First-principles data

According to rev-vdW-DF2, fluorine adatom on Si-terminated WSi2(112) (tetragonal) bearing 14.5 preadsorbed fluorine atoms per square nanometre (cell cross-section 1.24 nm^2) (remark: this method missed its lab check on clean surfaces; the surface itself rearranges; the layer rearranges into a lower form than its reference; may include a further rebuilding of the surface) has an adsorption energy (negative values indicate binding) of -4.29 eV and an adsorption energy penalty vs. the clean surface (positive = weaker binding) of 1.37 eV.